{"formula": "a C vacancy near the interface of SiO2 on 4H-SiC(11-20)", "case": "2.2 Å into the 4H-SiC from interface 2, at a site bonded to 4 Si", "xc": "HSE", "remark": "one site in one model; one charge is only metastable; the defect moves or rebonds away from this site; a charge may be bound only by the small cell; this method missed its lab check", "vertical (-1 → 0) level relative to the valence band maximum of 4H-SiC [eV]": 3.33, "energy gained by relaxing the defect in charge state 0 from the geometry of charge state -1 [eV]": 0.12, "total mass-weighted displacement, 0/-1 [amu^½ Å]": 0.6}